{"formula": "orthorhombic CaMgIn", "sg": "Pnma", "xc": "PET-OMat-S (machine-learned potential)", "ΔEf [eV/atom]": -0.3}
{"formula": "tetragonal Fe8Co", "sg": "I4/mmm", "xc": "PET-OMat-S (machine-learned potential)", "ΔEf [eV/atom]": 0.0}
{"formula": "monoclinic ordered TaWS3.5Se0.5", "sg": "Cm", "xc": "r2SCAN+D3(BJ)", "ΔEf [eV/atom]": -1.1}
{"formula": "orthorhombic Mo2Ir3Si4", "sg": "Imm2", "xc": "r²SCAN", "ΔEf [eV/atom]": -0.4}
{"formula": "tetragonal LiCu2TaSe4", "sg": "P-42m", "xc": "LDA", "remark": "doubtful: it includes the strain energy of another functional's geometry", "ΔEf [eV/atom]": -0.6}
{"formula": "orthorhombic ordered W0.5Mo0.5Te2", "sg": "Cmm2", "xc": "rev-vdW-DF2", "remark": "doubtful: it includes the strain energy of another functional's geometry", "ΔEf [eV/atom]": -0.1}
{"formula": "Ti2RhN", "sg": "R-3m", "xc": "r²SCAN", "ΔEf [eV/atom]": -1.3}
{"formula": "hexagonal K2NaBi", "sg": "P63/mmc", "xc": "PET-OMAD-S (machine-learned potential)", "ΔEf [eV/atom]": -0.4}
{"formula": "orthorhombic Ag2GeSTe2", "sg": "Cmc21", "xc": "r2SCAN+SOC", "remark": "doubtful: it includes the strain energy of another functional's geometry", "ΔEf [eV/atom]": -0.1}
{"formula": "tetragonal CaMgAgInSe4", "sg": "I-4", "xc": "SCAN", "remark": "doubtful: it includes the strain energy of another functional's geometry", "ΔEf [eV/atom]": -1.1}
{"formula": "monoclinic Ru2Co3Ni2", "sg": "Cm", "xc": "r²SCAN", "remark": "doubtful", "ΔEf [eV/atom]": 0.1}
{"formula": "SnGe8C", "sg": "R3m", "xc": "r²SCAN", "ΔEf [eV/atom]": 0.3}
{"formula": "tetragonal Sr2ScO3F", "sg": "P4/nmm", "xc": "SOGGA", "remark": "doubtful: it includes the strain energy of another functional's geometry", "ΔEf [eV/atom]": -3.3}
{"formula": "monoclinic ordered CdGa4P4Se0.5S0.5", "sg": "Pm", "xc": "PBEsol", "ΔEf [eV/atom]": -0.4}
{"formula": "CaMg2InO", "sg": "P4/mmm", "xc": "LDA", "ΔEf [eV/atom]": -1.3}
{"formula": "tetragonal Hf2NbGe", "sg": "P4/mmm", "xc": "PBEsol", "ΔEf [eV/atom]": -0.4}